{"compound": "V4InGeC2", "space_group": "P-6m2", "method": "DFT-r2SCAN", "elastic tensor component C11 [GPa]": 311, "elastic tensor component C12 [GPa]": 98.0, "elastic tensor component C13 [GPa]": 130, "elastic tensor component C33 [GPa]": 298, "elastic tensor component C44 [GPa]": 137}
{"compound": "Cs2K4Cu2O5", "space_group": "C2", "method": "r2SCAN+U", "largest magnetic moment from the spin density integrated over an atomic sphere [μ_B]": 0.56, "energy difference E_non-AM − EAM between the most stable non-altermagnetic and altermagnetic orders [meV per magnetic atom]": -9.3}
{"compound": "Zn8Al", "space_group": "I4/mmm", "method": "DFT-r2SCAN", "lightness in the CIE L*a*b* color space": 91, "CIELAB a* (+ red, − green)": 0.00, "b*": -3, "CIE 1976 a,b chroma": 3}
{"compound": "ZnGa3ON3", "space_group": "P1", "method": "DFT-r2SCAN", "elastic tensor component C44 [GPa]": 78.3, "elastic tensor component C55 [GPa]": 79.3, "elastic tensor component C66 [GPa]": 90.5, "elastic tensor component C14 [GPa]": -0.4, "elastic tensor component C15 [GPa]": 0.6, "elastic tensor component C16 [GPa]": 0.0}
{"compound": "Ra3Nb2S7", "space_group": "I4/mmm", "method": "r2SCAN+rVV10", "optical reflectivity R at 450 nm [%]": 34, "optical reflectivity R at 550 nm [%]": 27, "optical reflectivity R at 633 nm [%]": 23, "optical reflectivity R at 650 nm [%]": 22}
{"compound": "C4H6EuN3O7", "space_group": "P3221", "method": "r2SCAN+rVV10", "O 2p electron count per atom (filled states)": 4.8, "occupied O 2p band center relative to the valence band maximum [eV]": -3.01, "N 2p electron count per atom (filled states)": 3.3, "occupied N 2p band center relative to the valence band maximum [eV]": -3.45, "H 1s electron count per atom (filled states)": 0.4, "occupied H 1s band center relative to the valence band maximum [eV]": -6.48}
{"compound": "Hg3Se2Br2", "space_group": "C2/m", "method": "r2SCAN+rVV10", "energy above hull (E_hull) [meV atom⁻¹]": 0.0, "E_coh [eV atom⁻¹]": 1.95, "crystallographic density Dx [g/cc]": 7.55, "E_form (SOC) [eV atom⁻¹]": -0.441, "experiment": "density 7.577 g/cm³ (monoclinic, X-ray density)"}
{"compound": "MnNi4Zn", "space_group": "C2/m", "method": "DFT-r2SCAN", "elastic tensor component C11 [GPa]": 264, "elastic tensor component C12 [GPa]": 166, "elastic tensor component C13 [GPa]": 97.3, "elastic tensor component C22 [GPa]": 222, "elastic tensor component C23 [GPa]": 150, "elastic tensor component C33 [GPa]": 277}